Relaxed structures from a DFT study of these cases:
- C on O's site with added H near the interface of amorphous HfO2 on amorphous InGaZnO4
- C on O's site near the interface of amorphous HfO2 on amorphous InGaZnO4

They can include metastable forms and reference structures, such as a clean host or a free molecule. Learned potentials proposed many of the starting structures, and made any amorphous part.

A periodic cell (Ga20Hf40In20O160Zn20), relaxed in r2SCAN:
260
Lattice="11 0 0 0 11 0 0 0 26.3517" pbc="T T T"
O 7.975 1.122 0.032
O 6.133 8.44 0.109
In 1.81 9.354 0.242
O 4.457 5.728 0.433
O 5.289 0.113 0.46
Ga 0.877 4.399 0.704
O 3.522 8.295 0.693
O 10.369 5.613 0.788
In 9.64 2.155 0.947
Zn 5.359 2.055 1.013
O 0.296 7.971 1.172
O 7.687 9.856 1.547
Zn 7.048 7.526 1.584
O 7.229 5.463 1.752
In 4.962 9.623 1.84
In 1.97 1.097 1.921
O 0.797 2.877 1.943
In 9.78 9.631 1.915
O 0.872 10.304 1.882
O 1.882 5.436 1.954
Zn 7.392 0.64 2.192
O 3.746 2.225 2.164
Ga 9.074 5.544 2.163
In 3.763 6.628 2.212
O 8.829 7.497 2.347
O 6.72 2.437 2.363
O 9.41 0.821 2.645
O 9.309 3.709 2.631
Ga 0.803 6.861 2.564
O 5.468 7.831 2.817
O 3.345 10.54 2.802
Zn 3.025 3.844 2.858
Zn 6.27 4.227 3.03
O 2.169 7.851 3.258
O 4.539 4.967 3.448
O 5.949 10.886 3.522
O 10.537 5.991 3.635
Ga 1.805 9.698 3.586
Zn 4.364 1.063 3.701
In 0.188 3.892 3.772
Zn 8.29 2.57 3.95
O 10.449 9.31 3.977
O 1.375 0.689 4.092
O 2.072 4.044 4.546
In 9.263 7.606 4.513
In 10.356 0.422 4.638
In 5.956 7.452 4.802
O 6.816 3.48 4.885
O 7.632 6.193 4.859
Ga 6.882 10.57 5.031
O 8.298 0.812 5.239
O 10.266 2.673 5.158
O 4.02 6.819 5.266
O 3.924 1.888 5.399
O 7.546 8.88 5.372
O 2.355 9.605 5.408
In 3.742 4.733 5.575
In 2.269 0.68 6.106
Zn 5.598 2.232 6.149
Ga 7.258 4.819 6.087
Ga 3.202 8.18 6.16
O 6.146 0.203 6.61
O 9.91 7.682 6.639
O 0.154 10.839 6.554
Zn 0.568 8.936 6.814
Ga 10.859 3.136 6.862
O 5.602 5.14 6.906
O 4.875 8.701 6.891
Ga 8.093 1.178 7.103
O 0.348 4.874 7.185
O 1.886 7.527 7.217
O 8.638 4.838 7.299
O 6.919 2.56 7.438
O 1.298 2.056 7.472
In 8.252 8.789 7.492
O 3.239 4.496 7.631
Ga 9.985 6.049 7.558
Zn 5.406 7.024 7.66
O 9.576 2.195 7.841
Ga 5.104 10.303 7.875
O 3.323 10.839 7.914
Zn 1.874 5.826 8.095
O 8.679 10.698 8.078
O 7.256 7.235 8.244
In 10.921 0.618 8.607
Zn 2.527 2.936 8.666
Ga 4.845 4.598 8.805
O 0.712 9.466 8.799
In 8.042 3.52 8.912
O 10.438 6.556 9.316
O 4.644 6.45 9.401
Ga 2.445 10.075 9.39
O 6.109 10.155 9.41
O 4.294 2.989 9.554
O 6.508 4.651 9.728
O 2.168 5.878 10.026
Ga 10.906 8.297 9.988
O 7.527 1.828 10.182
In 6.702 6.7 10.186
O 9.149 8.777 10.25
O 3.637 8.928 10.159
In 8.065 10.697 10.208
O 1.626 0.431 10.268
O 1.452 3.031 10.325
O 9.508 3.884 10.35
O 9.948 0.722 10.445
Zn 5.683 1.983 10.513
Ga 3.267 7.192 10.688
Ga 9.904 5.576 10.819
O 4.404 0.607 10.882
Ga 5.084 9.85 11.092
Ga 1.715 4.572 11.225
O 1.219 8.129 11.272
In 2.876 1.859 11.412
O 6.271 8.296 11.398
O 8.348 6.269 11.502
In 9.077 2.317 11.611
Zn 0.378 0.244 11.763
O 0.252 5.344 12.051
O 3.134 3.922 12.239
In 8.508 8.382 12.309
O 7.85 10.388 12.295
O 3.914 6.813 12.42
O 6.148 1.759 12.693
O 10.553 9.852 12.79
O 4.673 9.811 12.916
Ga 0.635 8.42 13
O 10.344 1.57 13.055
O 7.507 2.243 13.079
Ga 4.181 5.121 13.088
Zn 7.545 5.459 13.147
O 2.036 0.944 13.163
Zn 5.513 8.107 13.31
O 5.888 4.62 13.514
O 10.217 7.333 13.469
Zn 9.185 0.012 13.569
O 7.336 7.405 13.77
Zn 3.14 10.382 13.817
O 0.895 3.794 14.137
O 9.031 4.589 14.076
Hf 10.841 5.474 14.101
O 2.014 8.571 14.205
Hf 0.779 1.917 14.526
Hf 6.46 1.321 14.681
O 3.895 5.443 14.976
O 8.139 0.231 15.203
Hf 3.062 7.297 15.342
O 4.879 8.171 15.268
O 4.729 2.331 15.368
Zn 8.23 7.086 15.403
O 1.296 6.184 15.473
O 0.099 0.067 15.559
Hf 5.526 4.271 15.587
O 9.997 2.413 15.695
O 7.191 2.931 15.69
O 2.857 10.649 15.717
O 5.511 10.904 15.889
O 9.769 6.002 16.023
Hf 8.834 4.07 16.146
O 7.02 5.592 16.099
O 2.074 2.192 16.198
Hf 9.451 0.744 16.621
O 7.755 8.494 16.65
Hf 5.869 9.083 16.747
Hf 3.938 1.053 16.767
Hf 1.259 9.896 16.797
O 2.535 8.113 17.115
O 10.787 8.265 17.12
Hf 0.393 6.334 17.285
O 10.832 4.202 17.396
O 5.198 4.375 17.555
Hf 1.667 3.303 17.778
O 5.213 7.447 17.897
O 8.238 4.495 18.038
O 10.584 10.592 17.991
O 5.611 1.444 18.101
Hf 6.657 5.966 18.224
Hf 9.125 8.788 18.23
O 2.452 10.768 18.163
O 9.247 1.994 18.25
O 1.994 5.296 18.392
O 8.125 10.584 18.37
O 3.327 2.36 18.492
O 5.157 9.904 18.558
O 0.799 2.124 19.063
O 8.075 7.224 19.054
Hf 3.634 8.52 19.058
Hf 5.163 3.196 19.232
Hf 9.819 3.819 19.233
O 10.538 6.11 19.211
Hf 9.729 0.588 19.674
O 1.673 7.911 19.664
Hf 6.277 0.326 19.755
Hf 2.514 0.879 19.913
O 5.854 5.228 19.858
O 9.959 8.804 20.062
O 6.836 2.466 20.176
Hf 1.386 5.909 20.306
O 4.542 1.283 20.492
O 8.64 4.826 20.512
O 4.3 7.57 20.634
O 3.04 9.953 20.567
O 0.537 0.133 20.656
O 0.427 4.191 20.713
O 8.147 0.136 20.844
O 9.627 2.34 20.79
O 4.113 3.834 20.857
Hf 9.255 6.733 20.881
Hf 0.752 9.128 21.122
O 5.993 9.975 21.463
O 2.246 2.08 21.555
Hf 4.716 5.706 21.648
Hf 7.596 3.551 21.721
O 0.183 7.035 21.703
O 7.894 7.863 21.818
Hf 0.352 2.467 21.923
O 2.559 5.95 21.938
O 6.573 5.207 22.344
Hf 4.216 9.257 22.296
Hf 4.16 2.38 22.397
Hf 7.924 9.808 22.392
O 2.124 8.692 22.599
O 10.118 9.55 22.593
O 9.023 5.723 22.838
O 4.012 0.242 22.877
O 6.212 2.463 22.877
O 5.113 7.427 23.082
O 8.793 2.965 23.262
O 4.195 4.34 23.254
O 0.549 0.946 23.449
Hf 1.596 6.945 23.447
O 0.479 3.559 23.548
Hf 7.311 6.766 23.566
O 8.562 0.163 23.983
O 7.292 8.821 24.108
O 3.323 2.169 24.351
Hf 9.699 4.539 24.395
Hf 10.429 10.479 24.394
O 4.026 9.3 24.522
O 6.172 0.38 24.565
Hf 7.374 2.073 24.593
O 0.153 6.096 24.607
O 3.011 6.376 24.703
Hf 4.182 0.28 24.904
O 5.97 5.918 24.904
O 0.672 8.696 24.902
Hf 1.233 2.1 25.014
Hf 4.023 4.375 25.217
O 8.573 6.447 25.227
Hf 4.65 7.459 25.331
O 8.208 3.738 25.57
O 5.607 3.112 25.741
Hf 7.318 10.1 25.805
O 10.741 3.343 25.905
Hf 10.229 7.363 25.881
O 9.35 9.316 25.921
O 10.887 0.803 25.951
O 2.259 3.758 25.993
O 2.448 0.43 26.117
Zn 6.799 4.854 26.322

A periodic cell (CGa20HHf40In20O159Zn20, charge -3), relaxed in r2SCAN:
261
Lattice="11 0 0 0 11 0 0 0 26.3517" pbc="T T T"
O 7.826 1.067 0.038
O 6.034 8.408 0.093
In 1.717 9.329 0.23
O 5.156 0.094 0.421
O 4.349 5.732 0.426
Ga 0.829 4.372 0.727
O 3.431 8.288 0.667
In 9.466 2.226 0.91
O 10.312 5.596 0.868
Zn 5.242 2.031 1.008
O 0.244 7.956 1.103
O 7.58 9.818 1.531
Zn 6.984 7.571 1.619
O 7.171 5.49 1.714
In 4.829 9.609 1.823
O 0.738 10.32 1.814
In 1.85 1.085 1.917
In 9.681 9.633 1.859
O 0.723 2.885 1.979
O 1.83 5.42 1.95
Zn 7.284 0.638 2.107
O 3.651 2.175 2.159
In 3.65 6.619 2.244
O 8.818 7.523 2.24
O 6.665 2.466 2.3
Ga 8.979 5.556 2.277
Ga 0.673 6.817 2.496
O 9.284 0.841 2.596
O 9.212 3.695 2.668
Zn 2.95 3.807 2.848
O 5.36 7.801 2.779
O 3.192 10.495 2.8
Zn 6.219 4.22 2.924
O 2.001 7.878 3.134
O 4.516 4.896 3.393
O 5.82 10.919 3.375
O 10.457 5.981 3.629
Ga 1.617 9.665 3.576
Zn 4.201 0.99 3.729
In 0.099 3.881 3.836
Zn 8.197 2.498 3.932
O 10.378 9.327 3.903
O 1.241 0.66 4.074
O 2.013 4.009 4.525
O 7.688 6.026 4.452
In 9.142 7.661 4.511
In 10.222 0.405 4.605
In 5.794 7.233 4.753
Ga 6.841 10.435 4.802
O 3.665 6.788 4.894
O 7.313 8.71 4.923
O 6.76 3.301 5.029
O 8.189 0.714 5.181
O 10.154 2.635 5.19
O 3.752 1.795 5.412
O 2.151 9.495 5.406
In 3.687 4.759 5.526
Ga 7.298 4.862 5.844
In 2.056 0.66 6.109
Zn 5.454 2.215 6.125
Ga 3.017 8.008 6.059
O 5.997 0.163 6.285
O 5.676 5.65 6.288
O 9.935 7.582 6.448
O 0.027 10.745 6.486
O 4.799 8.472 6.596
Zn 0.436 8.831 6.754
Ga 10.575 3.112 6.964
Ga 7.808 0.956 7.071
O 0.176 4.839 7.09
O 8.425 4.857 7.272
O 1.854 7.524 7.377
Ga 4.943 10.123 7.4
Ga 9.829 6.08 7.476
O 0.968 1.956 7.606
O 3.246 4.607 7.551
Zn 5.627 7.014 7.696
O 3.253 10.801 7.737
O 9.199 2.125 7.77
O 6.553 2.208 7.81
O 8.566 10.533 7.965
Zn 1.697 5.698 8.079
In 10.443 0.405 8.442
O 7.311 7.218 8.608
O 0.774 9.671 8.903
O 5.896 10.263 8.915
In 7.831 3.553 9.016
Zn 2.057 2.41 9.077
O 10.602 6.687 9.136
Ga 4.227 4.601 9.161
O 4.537 6.565 9.225
In 7.715 9.135 9.207
Zn 5.643 1.359 9.301
Ga 2.558 10.11 9.319
O 3.917 2.724 9.415
O 9.757 4.133 9.605
O 6.07 4.522 9.757
Ga 0.099 8.309 9.961
O 2.477 5.449 10.113
O 3.761 9.012 10.148
O 2.283 0.551 10.422
O 10.04 0.79 10.477
Ga 9.85 5.69 10.536
In 6.398 6.538 10.459
Ga 3.26 7.199 10.544
O 9.432 8.803 10.495
O 1.23 2.882 10.777
O 8.071 2.671 11.008
O 1.499 7.885 11.101
O 6.637 8.677 11.065
C 5.727 0.878 11.199
Ga 5.173 9.936 11.153
In 10.17 2.835 11.321
In 3.734 1.81 11.402
O 8.297 6.153 11.403
Zn 0.664 0.317 11.49
In 7.981 0.525 11.56
Ga 1.778 4.434 11.597
O -0.001 5.119 11.857
O 4.625 6.686 11.9
O 3.54 3.853 12.053
Zn 6.434 2.654 12.195
In 8.619 8.197 12.407
Ga 4.518 5.128 12.85
O 4.447 9.477 12.84
O 0.683 10.001 12.831
O 10.896 1.586 13.009
Ga 1.097 8.242 12.987
O 8.61 10.163 12.97
O 6.154 4.287 13.237
O 10.44 7.384 13.272
O 3.051 1.174 13.442
O 7.614 1.63 13.405
Zn 7.798 5.473 13.393
Zn 5.533 8.054 13.439
O 1.354 3.946 13.548
O 2.008 6.626 13.518
O 7.203 7.278 13.612
H 3.805 1.574 13.909
Zn 10.209 10.77 13.899
Hf 0.14 5.579 14.015
O 9.357 4.556 14.052
Zn 3.362 10.073 14.244
Hf 1.322 2.144 14.354
O 4.238 5.451 14.677
O 1.857 8.737 14.85
Hf 7.388 1.051 15.187
O 5.545 2.266 15.312
Hf 2.948 6.99 15.334
O 4.676 8.112 15.297
O 0.691 0.335 15.54
Hf 5.632 4.261 15.476
O 9.057 0.009 15.579
O 2.85 2.532 15.828
O 0.166 2.885 15.822
O 7.264 5.268 15.775
O 10.316 6.064 15.884
O 5.945 10.784 15.893
O 1.749 5.451 16.014
O 8.487 2.487 16.059
O 3.292 10.629 16.086
Hf 9.123 4.423 16.164
Hf 4.37 1.22 16.648
Hf 10.166 1.275 16.735
Hf 1.272 9.718 16.692
Hf 5.718 8.978 16.802
O 7.452 8.099 16.931
O 2.351 7.795 17.201
O 10.761 8.269 17.175
Hf 1.752 3.434 17.355
O 5.292 4.354 17.41
Hf 0.585 6.413 17.482
O 10.812 4.313 17.659
O 10.409 10.605 17.916
O 8.269 4.692 18.019
O 5.005 7.392 17.959
O 5.786 1.496 18.081
Hf 8.994 8.805 18.139
Hf 6.701 6.107 18.177
O 0.959 1.873 18.34
O 3.388 2.333 18.301
O 9.284 1.974 18.448
O 2.203 10.249 18.354
O 2.062 5.142 18.63
O 5.011 9.926 18.561
O 7.879 10.421 18.64
Hf 3.454 8.499 19.039
Hf 5.145 3.249 19.187
O 8.066 7.224 19.2
Hf 9.739 3.821 19.321
O 10.538 6.127 19.333
Hf 9.552 0.428 19.719
Hf 2.433 0.854 19.66
O 5.794 5.317 19.749
O 1.589 7.781 19.732
Hf 6.214 0.254 19.781
O 9.907 8.918 20.009
O 6.769 2.532 20.185
O 4.463 1.281 20.376
Hf 1.323 5.76 20.408
O 0.444 0.218 20.596
O 8.573 4.822 20.584
O 2.891 9.951 20.633
O 0.37 4.011 20.698
O 4.185 7.615 20.691
O 4.086 3.856 20.809
O 9.575 2.247 20.873
Hf 9.206 6.741 20.915
O 7.989 0.216 20.994
Hf 0.728 9.145 21.063
O 2.184 2.028 21.347
O 5.903 9.917 21.466
Hf 4.624 5.735 21.62
Hf 7.495 3.535 21.757
O 0.099 7.039 21.78
Hf 0.302 2.264 21.907
O 7.837 7.848 21.868
O 2.489 5.944 22.016
Hf 4.049 2.343 22.316
O 6.468 5.205 22.307
Hf 4.106 9.231 22.27
Hf 7.826 9.795 22.431
O 2.011 8.704 22.623
O 10.022 9.586 22.558
O 3.953 0.236 22.832
O 6.081 2.431 22.863
O 8.92 5.68 22.893
O 5.039 7.395 23.102
O 4.098 4.309 23.224
O 8.612 2.94 23.341
O 0.559 0.831 23.451
O 0.333 3.431 23.527
Hf 1.465 6.979 23.483
Hf 7.209 6.73 23.567
O 8.469 0.102 24.028
O 7.211 8.761 24.133
O 3.19 2.132 24.269
Hf 9.62 4.458 24.406
Hf 10.347 10.432 24.392
O 6.075 0.311 24.523
O 3.911 9.283 24.508
Hf 7.198 2.044 24.626
O 0.037 6.045 24.633
O 2.904 6.365 24.71
Hf 4.072 0.264 24.861
O 5.849 5.838 24.882
O 0.556 8.641 24.888
Hf 1.146 2.075 25.014
Hf 3.964 4.37 25.192
O 8.43 6.344 25.285
Hf 4.546 7.433 25.335
O 5.507 3.032 25.685
O 8.182 3.628 25.696
Hf 7.218 10.055 25.794
O 10.733 0.824 25.907
O 10.701 3.357 25.924
Hf 10.101 7.294 25.918
O 9.257 9.267 25.922
O 2.212 3.712 25.997
O 2.332 0.415 26.084
Zn 6.861 4.944 26.269

A periodic cell (CGa20HHf40In20O159Zn20, charge +1), relaxed in r2SCAN:
261
Lattice="11 0 0 0 11 0 0 0 26.3517" pbc="T T T"
O 7.86 1.063 0.071
O 6.046 8.427 0.11
In 1.715 9.338 0.231
O 5.177 0.104 0.473
O 4.389 5.723 0.455
Ga 0.881 4.362 0.713
O 3.429 8.29 0.674
In 9.53 2.19 0.872
O 10.394 5.636 0.914
Zn 5.213 2.035 0.974
O 0.205 7.996 1.119
O 7.633 9.797 1.546
O 7.207 5.497 1.636
Zn 6.99 7.566 1.602
In 4.825 9.592 1.824
In 1.881 1.067 1.902
In 9.698 9.575 1.857
O 0.734 10.329 1.856
O 0.749 2.867 1.988
O 1.846 5.387 1.991
Zn 7.247 0.625 2.055
O 3.655 2.174 2.201
In 3.624 6.637 2.201
Ga 8.997 5.555 2.259
O 8.793 7.494 2.333
O 6.577 2.466 2.369
Ga 0.641 6.788 2.466
O 9.219 3.71 2.641
O 9.213 0.942 2.678
Zn 6.109 4.285 2.661
O 5.354 7.775 2.787
O 3.196 10.471 2.847
Zn 2.935 3.804 2.873
O 1.971 7.85 3.135
O 5.851 10.893 3.414
O 4.515 4.896 3.45
Ga 1.601 9.639 3.58
Zn 4.223 0.97 3.719
O 10.466 5.96 3.666
Zn 8.108 2.501 3.78
In 0.093 3.864 3.794
O 10.328 9.334 3.931
O 1.228 0.643 4.112
O 7.667 5.994 4.48
In 9.122 7.64 4.525
In 10.192 0.421 4.591
O 1.994 3.989 4.579
In 5.775 7.175 4.741
O 3.659 6.8 4.944
Ga 6.834 10.379 4.852
O 7.27 8.646 5.016
O 10.217 2.652 5.221
O 6.891 3.169 5.17
O 8.194 0.617 5.279
O 3.757 1.75 5.428
O 2.053 9.442 5.444
In 3.65 4.779 5.538
Ga 7.281 4.818 5.825
Zn 5.484 2.133 6.037
In 2.018 0.639 6.101
Ga 2.972 7.993 6.106
O 5.646 5.572 6.293
O 5.97 0.098 6.352
O 9.915 7.565 6.482
O 10.946 10.769 6.518
O 4.74 8.431 6.713
Zn 0.394 8.836 6.772
Ga 10.647 3.073 6.957
Ga 7.79 0.977 7.086
O 8.34 4.961 7.343
O 1.81 7.453 7.412
Ga 4.844 10.103 7.442
O 0.064 4.788 7.454
O 0.993 1.931 7.638
O 3.266 4.517 7.563
Ga 9.776 6.142 7.58
Zn 5.542 6.917 7.719
O 3.122 10.717 7.716
O 6.519 2.225 7.796
O 9.184 2.211 7.803
Zn 1.735 5.629 8.085
O 8.439 10.659 8.197
In 10.421 0.402 8.47
O 7.176 7.25 8.685
In 7.78 3.585 8.831
O 0.581 9.54 8.87
O 5.677 10.436 9.03
Zn 5.358 1.39 9.142
Zn 2.004 2.198 9.217
Ga 4.137 4.503 9.256
O 4.545 6.365 9.284
In 7.524 9.174 9.264
Ga 2.382 9.954 9.276
O 10.204 6.669 9.353
O 3.92 2.641 9.482
O 6.132 4.35 10.026
O 3.668 8.862 9.995
O 2.381 5.38 10.097
Ga 10.871 8.329 10.099
O 2.221 0.427 10.318
O 10.118 0.993 10.433
O 8.882 3.866 10.589
In 6.319 6.557 10.569
Ga 3.151 7.12 10.56
O 9.248 9.061 10.622
O 6.479 1.405 10.809
Ga 9.573 5.615 10.757
O 1.4 2.702 10.993
O 1.385 7.881 11.068
O 6.484 8.714 11.075
Ga 4.952 9.844 11.11
In 8.408 0.559 11.4
Zn 0.73 0.616 11.618
C 5.398 0.751 11.592
In 3.502 1.851 11.627
Ga 1.696 4.386 11.644
O 8.161 6.381 11.616
Zn 6.779 3.343 11.737
O 10.942 5.112 11.859
O 4.541 6.735 11.888
O 3.494 3.953 12.109
In 9.877 3.2 12.489
O 0.259 9.923 12.549
H 5.707 0.678 12.645
In 8.566 8.403 12.562
O 7.978 2.151 12.835
O 4.177 9.394 12.766
Ga 4.452 5.229 12.915
Ga 1.049 8.303 12.959
O 8.073 10.459 13.07
O 10.774 1.519 13.221
O 6.174 4.521 13.166
O 2.586 0.966 13.302
O 10.38 7.441 13.33
O 1.994 6.662 13.437
Zn 5.478 8.236 13.475
O 1.164 3.9 13.581
Zn 7.744 5.767 13.746
O 7.178 7.592 13.825
O 9.376 4.59 13.996
Zn 10.307 10.679 13.992
Hf 0.208 5.701 14.143
Zn 3.245 10.291 14.162
Hf 1.439 2.104 14.475
Hf 7.443 0.937 14.643
O 4.239 5.499 14.736
O 1.821 8.834 14.735
O 5.67 2.242 15.068
Hf 2.97 7.121 15.271
O 4.692 8.2 15.31
Hf 5.657 4.218 15.416
O 8.99 10.866 15.415
O 0.685 0.304 15.529
O 8.447 2.345 15.71
O 7.332 5.186 15.692
O 6.111 10.815 15.718
O 2.896 2.613 15.831
O 1.629 5.639 15.827
O 0.104 2.791 15.927
O 10.185 6.007 15.914
O 3.366 10.713 16.055
Hf 9.182 4.256 16.214
Hf 4.528 1.251 16.522
Hf 10.021 1.157 16.591
Hf 1.294 9.717 16.73
Hf 5.825 9.023 16.767
O 7.51 8.051 16.92
O 2.391 7.84 17.133
O 10.794 8.249 17.135
O 5.365 4.261 17.344
Hf 1.766 3.348 17.474
Hf 0.59 6.401 17.456
O 10.877 4.33 17.652
O 10.485 10.595 17.835
O 5.08 7.389 17.902
O 5.848 1.456 18.033
O 8.3 4.608 17.975
Hf 9.029 8.75 18.139
Hf 6.739 6.096 18.154
O 9.329 1.986 18.301
O 3.464 2.265 18.254
O 2.252 10.251 18.348
O 5.102 9.907 18.517
O 1.022 1.964 18.636
O 2.106 5.136 18.552
O 7.962 10.403 18.567
Hf 3.544 8.486 19.011
Hf 5.204 3.2 19.155
O 8.11 7.176 19.193
Hf 9.827 3.789 19.319
O 10.585 6.11 19.325
Hf 9.657 0.426 19.645
Hf 6.304 0.242 19.746
Hf 2.553 0.833 19.675
O 5.84 5.276 19.704
O 1.661 7.761 19.68
O 9.973 8.898 19.982
O 6.836 2.491 20.155
O 4.551 1.268 20.365
Hf 1.387 5.757 20.381
O 0.501 0.161 20.609
O 8.639 4.786 20.563
O 2.99 9.916 20.609
O 0.434 4.021 20.724
O 4.261 7.585 20.653
O 9.684 2.205 20.765
O 4.149 3.827 20.789
O 8.101 0.173 20.927
Hf 9.259 6.712 20.914
Hf 0.793 9.113 21.033
O 2.264 1.984 21.374
O 5.975 9.923 21.44
Hf 4.672 5.713 21.59
Hf 7.515 3.535 21.723
O 0.168 7.021 21.752
O 7.885 7.838 21.849
Hf 0.378 2.225 21.868
O 2.55 5.929 21.994
Hf 4.176 9.223 22.25
Hf 4.112 2.331 22.318
O 6.514 5.205 22.287
Hf 7.889 9.786 22.396
O 2.075 8.688 22.601
O 10.056 9.555 22.573
O 4.022 0.221 22.835
O 6.147 2.412 22.869
O 8.968 5.686 22.878
O 5.085 7.394 23.089
O 4.151 4.287 23.215
O 8.689 2.915 23.252
O 0.606 0.815 23.456
O 0.398 3.397 23.512
Hf 7.244 6.738 23.546
Hf 1.533 6.963 23.454
O 8.504 0.128 24.02
O 7.254 8.767 24.12
O 3.244 2.114 24.285
Hf 9.701 4.42 24.324
Hf 10.389 10.426 24.369
O 3.947 9.269 24.511
O 6.11 0.305 24.567
Hf 7.288 2.002 24.577
O 0.096 6.025 24.609
O 2.954 6.345 24.713
Hf 4.112 0.244 24.86
O 5.878 5.846 24.875
O 0.603 8.638 24.884
Hf 1.2 2.075 25.002
Hf 4.02 4.36 25.183
O 8.471 6.353 25.282
Hf 4.576 7.432 25.317
O 8.262 3.593 25.621
O 5.571 3.054 25.707
Hf 7.267 10.034 25.788
O 10.779 0.831 25.922
O 10.755 3.376 25.921
Hf 10.152 7.282 25.866
O 9.294 9.261 25.91
O 2.276 3.692 26.02
O 2.372 0.397 26.118
Zn 6.959 4.92 26.173
